At the DFT-r2SCAN level, Sr7H12At2 (#174) shows an energy separation between the two highest valence bands of 0.00 eV. According to DFT-r2SCAN, Ga5Al (#140) has a real permittivity ε′ at 633 nm of -48 and an ε″(633 nm) of 26. At the DFT-r2SCAN level, Ca5Mg4 (#139) shows a colour parameter L* of 88, a colour parameter a* of 0.00, a CIE 1976 b* coordinate of 6 and a metric chroma C*ab of 6. According to DFT-r2SCAN, AgInAs2O7 (#15) has an energy separation between the two highest valence bands of 0.00 eV. According to DFT-r2SCAN, MgHfSn2 (#166) has a nearest-neighbour Mg–Sn distance of 3.04 Å and a nearest-neighbour Hf–Sn distance of 3.05 Å. According to DFT-r2SCAN, Ca2AgWO6 (#14) has a net magnetic moment μ of 0.00 Bohr magnetons per atom. At the DFT-r2SCAN level, L12 Cu3Zn shows a D(EF) of 0.28 per eV per atom. According to DFT-r2SCAN, La3Au2Ge4 (#12) has a G-modulus of 45.9 GPa, a Young's modulus E of 117 GPa, a Poisson's ratio ν of 0.27, a ρ of 8.48 g cm⁻³, a bulk modulus −V(∂P/∂V) of 82.7 GPa and a universal anisotropy index A^U of 0.17. According to DFT-r2SCAN, CsNa3Hg4F12 (#204) has an electron band mass of 0.48 m_0. According to DFT-r2SCAN, Sc2Mg (#12) has a mean Bader charge on magnesium atoms of -0.14 e. According to DFT-r2SCAN, NaLi2VS4 (#121) has an in-plane (ab) electron effective mass of 2.4 m_0 and an electron mass parallel to the c-axis of 2.1 m_0. At the DFT-r2SCAN level, the 237Np Mössbauer spectrum of RbNiNpS4 (#11) shows a Np IS vs. NpAl2 of 0.00 mm/s. According to DFT-r2SCAN, BaRuIrSi2 (#119) has a K0 of 78 GPa. At the r2SCAN+rVV10 level, Ca2Y3Te6 (#12) shows a principal EFG component Vzz at the Ca site of 0.04 ×10²¹ V/m², an EFG asymmetry parameter η at the Ca site of 0.12, a magnitude of e²qQ/h at the Ca site of 0.040 MHz and a highest ν_NQR(Ca) of 0.009 MHz. According to r2SCAN+rVV10, CaInGaBi (#47) has a DOS at EF with SOC of 0.41 per eV per atom. At the DFT-HSE06 level, K2Ca2Ge2O7 (#162) shows a calculated band gap Eg of 5.62 eV. At the DFT-r2SCAN level, SrCuTeO6 (#149) shows a Cu spin moment magnitude (with SOC) of 0.46 Bohr magnetons. According to r2SCAN+U+rVV10, K3Tl3CrBr8 (#12) has an average Bader volume of K of 21.8 Å3, an average Bader volume of Tl of 33.3 Å3, an average Bader volume of Cr of 13.3 Å3 and an average Bader volume of Br of 40.3 Å3. According to DFT-r2SCAN, SrDy2O4 (#62) has an electron DOS effective mass of 0.81 m_0, an effective density of states for electrons at T = 300 K of 1.8e+19 cm⁻³, a ΔE to next CB of 0.37 eV, a hole mass of 3.0 m_0, a hole density-of-states effective mass of 2.8 m_0 and a valence-band effective DOS at 300 K of 1.2e+20 cm⁻³. At the r2SCAN+rVV10 level, Fr2HgCl4 (#139) shows an E_f of -1.71 eV/atom. According to DFT-r2SCAN, CaHf4N5 (#166) has an interband part of Im ε(ω) at a photon energy of 3 eV of 1.1 and an interband part of Im ε(ω) at a photon energy of 5 eV of 3.7. According to DFT-r2SCAN, Sr2InTaO6 (#14) has an electron DOS effective mass of 0.89 m_0, an effective density of states for electrons at T = 300 K of 2.1e+19 cm⁻³, a ΔE to next CB of 0.00 eV, a hole mass of 3.1 m_0, a hole density-of-states effective mass of 7.7 m_0 and a valence-band effective DOS at 300 K of 5.3e+20 cm⁻³. At the DFT-r2SCAN level, Nb3Ag (#65) shows a bare plasma frequency ωpl of 5.62 eV, a √⟨v_F²⟩ of 5.75 ×10⁵ m/s, an interconnect figure of merit ρλ of 9.68 ×10⁻¹⁶ Ω m², a smallest principal plasma frequency of 4.16 eV, a maximum Drude plasma frequency of 6.48 eV and a figure of merit ρλ along the optimal transport axis of 6.74 ×10⁻¹⁶ Ω m². At the DFT-r2SCAN level, AcNiH4 (#11) shows an E_f of -0.53 eV/atom.